{"formula": "TaK3SeTe3", "sg": "#160", "xc": "GGA-PBEsol", "theoretical band gap [eV]": 1.3}
{"formula": "C4H2N10O7", "sg": "#7", "case": "6 GPa", "xc": "DD-PBE0", "theoretical band gap [eV]": 4.0}
{"formula": "HgZr4Hf", "sg": "#123", "case": "in the unit cell of HfZr4Zn", "xc": "PET-OMat-S (machine-learned potential)", "shear modulus (Hill average) [GPa]": 39.05, "Young's modulus (Hill average) [GPa]": 104.6, "elastic constant C11 [GPa]": 154.7, "elastic constant C12 [GPa]": 62.13, "elastic constant C13 [GPa]": 102.3, "elastic constant C33 [GPa]": 143.5}
{"formula": "cubic perovskite PbRbCl3", "xc": "SG4", "volume [Å³ per atom]": 36}
{"formula": "RhUSi5", "sg": "#123", "xc": "LDA", "formation energy [eV per atom]": -0.3}
{"formula": "Si5C3", "sg": "P-4m2", "case": "at 6 GPa", "xc": "TPSS", "remark": "doubtful", "density of states within about 0.2 eV of the Fermi level [states/eV per atom]": 0.243}
{"formula": "Rh5Cu2", "sg": "Immm", "xc": "HSE12s", "density of states within about 0.2 eV of the Fermi level [states/eV per atom]": 0.727}
{"formula": "Ni5Fe3", "sg": "#166", "case": "(0001) biaxial strain, ε = -1.6%", "xc": "GGA-PBEsol", "density of states within about 0.2 eV of the Fermi level [states/eV per atom]": 0.899, "spin polarisation near the Fermi level [%]": -40.05, "largest spin moment on one atom [μB]": 2.372, "energy relative to the unstrained cell [meV/atom]": 8.166, "mean in-plane stress, positive in tension [GPa]": -7.624}
{"formula": "Cs2MoBr5I", "sg": "I4mm", "case": "-2.25% biaxial strain in the (001) plane, other dimensions held", "xc": "GGA-PBEsol", "mean distance to the nearest neighbour [Å]": 2.819, "shortest distance from Cs to its first shell of neighbours [Å]": 3.733, "longest distance from Cs to its first shell of neighbours [Å]": 3.752}
{"formula": "MnCoPd2Ni2", "sg": "P2/m", "case": "-0.75% uniaxial strain along [010]", "xc": "GGA-PBEsol", "net magnetic moment [μB per atom]": 1.2}
{"formula": "ZnTe", "sg": "#181", "experiment": "ZnTe (F-43m): shear modulus = 23.5 GPa, Young's modulus = 61 GPa (literature aggregate value)", "xc": "GGA-PBEsol", "shear modulus (Hill average) [GPa]": 29.10, "Young's modulus (Hill average) [GPa]": 74.38, "elastic constant C11 [GPa]": 89.98, "elastic constant C12 [GPa]": 32.12, "elastic constant C13 [GPa]": 41.01}
{"formula": "PdTiGe", "sg": "#62", "xc": "TPSS", "density of states within about 0.4 eV of the Fermi level [states/eV per atom]": 0.474}